DFT results

r2SCAN+rVV10 predicts that MoOBr2I2 (space group C2/m) (remark: without LO-TO splitting) has a highest zone-center phonon of 431 cm⁻¹.
r²SCAN gives Y2ZrN3 (space group P-3m1) (at 12 GPa) a change in volume of -5.237 %.
TM predicts that KScSe2 (space group R-3m) has a volume of 25.6 Å³ per atom.
GGA-PBEsol gives AgZr6Al (space group P4/mmm) (on the lattice of MgZr6Al) a mean distance to the nearest neighbour of 3.078 Å and a mean distance from the Ag site to its 12 nearest neighbours of 3.106 Å.
TM gives Y2NBi (space group P4/nmm) a volume of 22.9 Å³ per atom.
SG4 predicts that Sc3GeS2 (space group P-3m1) has a formation energy of -1.57 eV per atom.
PET-OMAD-S (machine-learned potential) predicts that In6GaAlP8 (space group R3m) has a formation energy of -0.25 eV per atom.
r2SCAN+rVV10 gives CoCu5 (space group Cmmm) a volume of 11.4 Å³ per atom.